Simulation summary

compound & system & theory & remark & result \\
\hline
a-InGaZnO$_4$ & O atom (neighbours Ga at 1.85 Å (which has 4 O), In at 2.05 Å (5 O), Zn at 2.09 Å (5 O); 2.68 Å from the defect) at an O vacancy (charge +2; the missing O was bonded to 1 In, 1 Ga and 1 Zn; nearest metals Ga at 2.3 Å, In at 2.5 Å, Zn at 2.7 Å, Ga at 2.7 Å and Ga at 3.2 Å), 1 eV broadening, energies calibrated against the measured ZnO peak & r²SCAN with half a core hole & not checked against measurements; a learned potential made the glass & maximum cross-section σ$_{max}$ of the 1st of 3 O K-edge absorption peaks 1.19 Mb; O K-edge XAS peak cross-section (peak 2 of 3) 0.89 Mb; peak absorption cross section σ$_{peak}$ at the oxygen K edge (3rd peak out of 3) 0.55 Mb \\
low quartz (SiO$_2$) & complex of a substitutional Zr impurity at the Si site and a substitutional C impurity at the O site, charge +2, atom: Zr with 5 O at 1.88 to 2.57 Å and 1 C at 2.24 Å, part of the defect & r²SCAN ΔSCF & such values missed their lab check, which had only other elements & Zr 3d BE shift referenced to the zirconium-on-silicon defect with charge 0 2.14 eV; initial-state Zr 3d binding-energy shift with respect to the Zr_Si defect with charge 0 2.61 eV; final-state component of the Zr 3d CLS (vs. Zr_Si with q = 0) -0.47 eV \\